First-principles data

| crystal | space group | case | functional | remark | result |
|---|---|---|---|---|---|
| ordered K0.5Na0.5PbBr3 | No. 146 | - | LDA | doubtful | mean electronic relative permittivity 4.249; long-wavelength refractive index (mean over directions) 2.061; birefringence (extraordinary less ordinary index) 0.019 |
| BaMg2Au | Cmcm | - | MACE-MPA-0 (machine-learned potential) | - | energy of formation -0.45 eV per atom |
| HfTe2S | No. 11 | - | rVV10 | - | density of states within about 0.2 eV of the Fermi level 0.237 states/eV per atom; shear modulus (Hill average) 24.97 GPa; Young's modulus (Hill average) 62.47 GPa; Poisson's ratio (Hill average) 0.251 |
| Al2IrPt | No. 225 | - | PBEsol | without LO-TO splitting | top optical phonon 324 cm⁻¹ |
| ScHg2AgSe4 | No. 121 | - | GW (G0W0 from HSE06) | - | computed smallest direct gap 1.750 eV |
| Sn2RbCsO3 | No. 166 | -2.4% equibiaxial strain in (10-10), other strain components zero | SCAN+rVV10 | - | energy relative to the unstrained cell 7.271 meV/atom; mean in-plane stress, positive in tension -1.897 GPa |
| 2H-WSe2 | P63/mmc | +1.8% shear strain between [11-20] and [0001] | MACE-MPA-0+D3(BJ) (machine-learned potential) | - | energy relative to the unstrained cell 0.369 meV/atom; shear stress 0.317 GPa |
| TaMoNb4W6 | I4/mmm | - | HSE06 | - | volume 16.5 Å³ per atom |
| chalcopyrite AlCuSe2 | - | ε_biax = -2% in the (100) plane | PBEsol | without LO-TO splitting | top optical phonon 363 cm⁻¹ |
| NaAuF6 | R-3 | - | r2SCAN+D3(BJ)-ATM | - | hole mass (harmonic mean over directions) 3.698 m_e |
| B1 ZrC | - | uniaxial [111] strain of +1% | rSCAN | - | density of states within about 0.2 eV of the Fermi level 0.135 states/eV per atom; energy relative to the unstrained cell 1.623 meV/atom; uniaxial stress, positive in tension 4.040 GPa |
| Mn2SrSb2 | No. 164 | ε_biax = +2% in the (0001) plane | SevenNet-l3i5 (machine-learned potential) | not the ground state; doubtful: it relaxed to a cell whose proportions differ from the given one's by over 8% | lowest optical phonon at the zone centre (negative if imaginary) 44.23 cm⁻¹ |